MS-B86bl run on MgTe (F4̄3m) (remark: doubtful: it includes the strain energy of another functional's geometry) finished: relative energy E_rel (reference: P3̄m1 structure) = -60.83 meV per atom
HSE03 run on PdAuAl2 (P4/mmm) (remark: doubtful: it includes the strain energy of another functional's geometry) finished: relative energy E_rel (reference: P3̄m1 structure) = -101.8 meV per atom
DFT (PBEsol) run on ZnAs₂ (Pa3̄) (remark: doubtful) finished: relative energy E_rel (reference: P3̄m1 structure) = 33.62 meV per atom
DFT-LDA run on SrAg₂Te₂ (I4/mmm) (remark: doubtful: it includes the strain energy of another functional's geometry) finished: relative energy E_rel (reference: P3̄m1 structure) = 37.85 meV per atom
LDA (VWN) run on HfPdNiAl (P6₃mc) (remark: doubtful: it includes the strain energy of another functional's geometry) finished: relative energy E_rel (reference: P3̄m1 structure) = 13.26 meV per atom
optB88-vdW run on Ti₆In₂O (Fm3̄m) (remark: doubtful: it includes the strain energy of another functional's geometry) finished: relative energy E_rel (reference: P3̄m1 structure) = 9.45 meV per atom
hybrid DFT (HSE06) run on PtAuPb₂ (R3̄m) (remark: doubtful: it includes the strain energy of another functional's geometry) finished: relative energy E_rel (reference: P3̄m1 structure) = 128.5 meV per atom
rSCAN run on Mg₂Cu (P4/mmm) (remark: doubtful: it includes the strain energy of another functional's geometry) finished: relative energy E_rel (reference: P3̄m1 structure) = -84.71 meV per atom